Computed values

transition-state theory on rev-vdW-DF2//r2SCAN+rVV10 (no better than guessing on published processes) gives the initial uptake of bis(ethylcyclopentadienyl)ruthenium after the inhibitor (dimethylamino)trimethylsilane (100 Pa; a layer with a one-molecule gap in each cell wherever it stays, which leaves SiOCH with none) on adsorbate-free W(110) against model SiOCH (methylated a-SiO2, 2.8 Si-bound CH3 and 1.4 OH per square nanometre) (precursor partial pressure 10 Pa) (remark: this method missed its lab check on sticking probabilities; first steps on ideal surfaces, not a film's selectivity; one patch of a glass that a learned potential made; the slab may have a lower form; this approach missed its lab check on selectivity; uptake on SiOCH may be too high; uptake on W(110) may be too high) an orders of magnitude by which uptake on W(110) is faster than on SiOCH at 250 °C of 17.8 and an orders of magnitude by which uptake on W(110) is faster than on SiOCH at 350 °C of 15.0.